Calculated properties

* ordered Sr0.5Ca0.5Si0.75Ge0.25N (space group Pm, monoclinic): HSEsol density of states within about 0.4 eV of the Fermi level 0.161 states/eV per atom
* TiTaSn4 (space group I4/mcm), Nb substituting for Ti, 1 in 4: r2SCAN+SOC (remark: doubtful: it includes the strain energy of another functional's geometry) substitution energy 0.52 eV
* HfPt3S8 (space group C2/m, monoclinic): MACE-MPA-0+D3(BJ) (machine-learned potential) lowest optical phonon at the zone centre (negative if imaginary) -50.14 cm⁻¹
* (100)-oriented InSn3 surface (space group I4/mmm, tetragonal), thickness t = 4.7 Å: HISS (remark: doubtful: it includes the strain energy of another functional's geometry) surface energy 0.29 J/m2
* CdGaNO (space group Pca21), (010) surface, 13.8 Å film: HSE06 calculated band gap 1.82 eV
* ordered Sr1.5Ca0.5Al2O5 (space group P1, triclinic): r2SCAN volume 12.3 Å³/atom
* Hf2WSi2 (space group P4/mbm), (100) surface, 9.9 Å film: r2SCAN density of states within about 0.2 eV of the Fermi level 0.670 states/eV per atom
* Ta3AlC2 MAX phase, Ti_Ta (3-fold site), 1-in-24 replacement: PBEsol substitution energy -0.57 eV
* ordered W0.5Mo0.5Si0.5Ge1.5 (space group Cm, monoclinic): MACE-MPA-0 (machine-learned potential) volume 15.0 Å³/atom
* KNa2Ag3P2 (space group R-3m, rhombohedral): HISS calculated widest gap near the Fermi level 1.317 eV, calculated gap between filled and empty levels 1.317 eV
* (10-11)-oriented yttrium(III) selenide surface (space group R-3c, rhombohedral), thickness t = 5.9 Å: PBEsol surface energy 0.59 J/m2
* (100)-oriented CsNaSb surface (space group I4/mmm, tetragonal), thickness t = 8.2 Å: r2SCAN density of states within about 0.2 eV of the Fermi level 0.708 states/eV per atom
* ZrIn2Al (space group I4/mmm), (100) surface, 4.1 Å film: SCAN+rVV10 (remark: doubtful) density of states within about 0.2 eV of the Fermi level 0.687 states/eV per atom
* RuSn2 (space group I4/mcm, tetragonal), W_Sn, W doping level: 6.25%: PBEsol density of states within about 0.4 eV of the Fermi level 0.602 states/eV per atom
* SnC (space group R-3m), (11-20) surface, 5.3 Å film: r2SCAN+rVV10 (remark: doubtful: it includes the strain energy of another functional's geometry) surface energy 0.79 J/m2
* Pt2NiCuAl6 (space group P3m1, trigonal): LDA density of states within about 0.2 eV of the Fermi level 0.200 states/eV per atom
* (10-10)-oriented Ca6NiSb2 surface (space group P-62m, hexagonal), thickness t = 14.2 Å: LDA work function 2.97 eV
* Ru2CoNi2Al3 (space group R3m), (11-20) surface, 4.1 Å film: r2SCAN+rVV10 (remark: doubtful: it includes the strain energy of another functional's geometry) surface energy 2.43 J/m2
* Pd5Au2Cu (space group I4/mmm): HSE06 (remark: doubtful: it includes the strain energy of another functional's geometry) formation energy -0.13 eV/atom
* Zr3InC (space group Pm-3m): LDA bulk modulus 151 GPa
* CaPt2Au4 (space group I4/mmm, tetragonal): r2SCAN volume 18.5 Å³/atom
* Zr3Mn2Zn (space group P4/mmm), (101) surface, 12.1 Å film: PET-OMat-S (machine-learned potential) surface energy 1.69 J/m2
* SrCuO4 (space group P-1): r2SCAN volume 13.0 Å³/atom
* Ga3Al3P5Sb (space group P3m1, trigonal), neutral V_Ga (site 1 of 3), 36-atom supercell, referenced to the pure elements: r2SCAN formation energy 4.25 eV
* (100)-oriented Ba3Ge4 surface (space group Immm, orthorhombic), thickness t = 4.2 Å: HSE06 calculated band gap 0.00 eV
* Mg5Zn2In (space group Fmmm), neutral Mg interstitial, 32-atom cell, from the pure elements: r2SCAN (remark: doubtful: the cell, or its vacuum, may be too small for this result) formation energy 0.78 eV
* Bi2Ti2O7 (space group C2/m), (110) surface, 16.7 Å film: optB86b-vdW (remark: doubtful: it includes the strain energy of another functional's geometry) surface energy 0.77 J/m2
* NbVO5 (space group Pmn21, orthorhombic), Mo_Nb, Mo doping level: 25%: HISS (remark: doubtful: differences from other cells or methods may come from unequal k-meshes, smearings or other settings) largest spin moment on one atom 0.757 μB
* (010)-oriented ordered CdS0.5Se0.5 surface (space group Pmmn, orthorhombic), thickness t = 11.0 Å: PBEsol density of states within about 0.2 eV of the Fermi level 0.133 states/eV per atom
* BaAgCrTe3 (space group P21/m), (010) surface, 8.5 Å film: PBEsol work function 3.94 eV
* Hf2ZrS3Se3 (space group P31m, trigonal), atomically thin sheet, number of layers: 3: MACE-MPA-0+D3(BJ) (machine-learned potential) cleavage energy 0.45 J/m2
* Ga2Se2Te (space group I41md, tetragonal), Cr_Ga, 1-in-16 replacement: MS-PBEl net spin moment of the cell 3 μB, largest spin moment on one atom 3.109 μB